Computed values

Compound, Case, Method, Remark, Decadic logarithm of the rate coefficient in s⁻¹ for reaction out of the adsorbed state at 250 °C
amorphous HfO₂ surface with an OH density of 6.7 nm⁻², "reaction O-H* + HfCl4 → O-HfCl3* + HCl at a full inhibitor layer of pyrrole (bound by pyrrole + OH* → C4H4N* + H2O; 3.3 per nm²), 1.19 nm² surface unit cell, gas-phase pressure of 10 Pa", transition-state theory on HSE06-D3(BJ)//r2SCAN+rVV10, "not checked against measurements; from a constrained structure, not a true saddle; one patch of a glass that a learned potential made; the true top may be higher; with estimated vibrations", 3.0
"methylated a-SiO₂ slab modeling SiOCH, bearing 2.8 Si-CH₃ groups and 1.4 OH groups per nm²", "reaction O-H* + CoCp(CO)2 → O-Co(CO)2* + CpH (CoCp(CO)2 = dicarbonyl(cyclopentadienyl)cobalt) at a full inhibitor layer of bis(dimethylamino)dimethylsilane (bound by SiMe2(NMe2)2 + H* → SiC4H12N* + C2H7N; 0.7 per nm²), 1.45 nm² surface unit cell, gas-phase pressure of 10 Pa", transition-state theory on HSE06-D3(BJ)//r2SCAN+rVV10, not checked against measurements; one patch of a glass that a learned potential made; the slab may have a lower form; with estimated vibrations, -7.1
amorphous Al2O3 with 7.2 OH per nm², "reaction Zr(NMe2)4 → Zr(NMe2)3* + NMe2* (Zr(NMe2)4 = tetrakis(dimethylamido)zirconium), 1.11 nm² cell, gas at 10 Pa", transition-state theory on rev-vdW-DF2//r2SCAN+rVV10, this method missed its lab check on sticking probabilities; crowded by its periodic images; includes a surface proton's move; one patch of a glass that a learned potential made; other bonds change too; the saddle may be that of another motion; the slab has a lower form; with estimated vibrations, 2.5
clean W(110) surface, "reaction Ta(NMe2)5 → Ta(NMe2)4* + NMe2* (Ta(NMe2)5 = pentakis(dimethylamido)tantalum) at a full inhibitor layer of aniline (bound by aniline → C6H6N* + ½ H2; 2.0 per nm²), 1.48 nm² surface unit cell, gas-phase pressure of 10 Pa", transition-state theory on rev-vdW-DF2//r2SCAN+rVV10, not checked against measurements; with estimated vibrations, -5.3
clean Ru(0001) surface, "reaction Ru(C6H6)(chd) → Ru(chd)* + C6H6* (Ru(C6H6)(chd) = (benzene)(1,3-cyclohexadiene)ruthenium) at a full inhibitor layer of acetylacetone (enol) (bound by Hacac → C5H7O2* + ½ H2; 2.5 per nm²), 1.57 nm² surface unit cell, gas-phase pressure of 10 Pa", transition-state theory on rev-vdW-DF2//r2SCAN+rVV10, "not checked against measurements; an upper limit; from a constrained structure, not a true saddle; the inhibitors move aside, over an unknown barrier; the true top may be higher; with estimated vibrations", -11.3
a-Si₃N₄ surface bearing 4.3 NH₂ groups and 4.3 NH groups per nm², "reaction N-[C4H8O]* + Hf(MeCp)2Me(OMe) → N-Hf(MeCp)2(OMe)* + [C4H8O]Me* (Hf(MeCp)2Me(OMe) = methoxo(methyl)bis(methylcyclopentadienyl)hafnium) at a full inhibitor layer of butanal (bound by butanal → C4H8O*; 0.9 per nm²), 1.16 nm² surface unit cell, gas-phase pressure of 10 Pa", transition-state theory on rev-vdW-DF2//r2SCAN+rVV10, "not checked against measurements; a structure isn't fully relaxed; from a constrained structure, not a true saddle; its edge-sharing tetrahedra may be unusually reactive; one patch of a glass that a learned potential made; the slab has a lower form; with estimated vibrations", -31.0
clean Cu(111) surface, "reaction Ru(EtCp)2 → Ru(EtCp)* + EtCp* (Ru(EtCp)2 = bis(ethylcyclopentadienyl)ruthenium) at a full inhibitor layer of butylamine (bound by BuNH2 → C4H10N* + ½ H2; 6.1 per nm²), less one molecule per cell,, 1.48 nm² surface unit cell, gas-phase pressure of 10 Pa", transition-state theory on rev-vdW-DF2//r2SCAN+rVV10, "not checked against measurements; from a constrained structure, not a true saddle; the inhibitors move aside, over an unknown barrier; with estimated vibrations", -47.8
"amorphous Si2N2O with 1.7 NH2, 3.4 OH and 3.4 NH per nm²", "reaction N-H* + Ru(tmm)(CO)3 → N-Ru(CO)3(tmm·H)* (Ru(tmm)(CO)3 = tricarbonyl(trimethylenemethane)ruthenium), 1.18 nm² cell, gas at 10 Pa", transition-state theory on rev-vdW-DF2//r2SCAN+rVV10, this method missed its lab check on sticking probabilities; a lower path may exist; its edge-sharing tetrahedra may be unusually reactive; one patch of a glass that a learned potential made; the slab has a lower form; with estimated vibrations, -0.7
amorphous TiO₂ surface with an OH density of 4.1 nm⁻², "reaction O-H* + Hf(NMe2)4 → O-Hf(NMe2)3* + HNMe2 (Hf(NMe2)4 = tetrakis(dimethylamido)hafnium) at a full inhibitor layer of ethanol (bound by EtOH + OH* → C2H5O* + H2O; 4.1 per nm²), less one molecule per cell,, 1.46 nm² surface unit cell, gas-phase pressure of 10 Pa", transition-state theory on rev-vdW-DF2//r2SCAN+rVV10, not checked against measurements; one patch of a glass that a learned potential made; with estimated vibrations, 1.0
clean Mo(110) surface, "reaction Mo(CO)6 → Mo(CO)6* (between the inhibitors) at a full inhibitor layer of trimethylamine (bound by NMe3 → C3H8N* + ½ H2; 3.3 per nm²), 1.54 nm² surface unit cell, gas-phase pressure of 10 Pa", transition-state theory on optB88-vdW//r2SCAN+rVV10, "not checked against measurements; from a constrained structure, not a true saddle; the top may be a constrained point on the way into the layer; with estimated vibrations", 6.6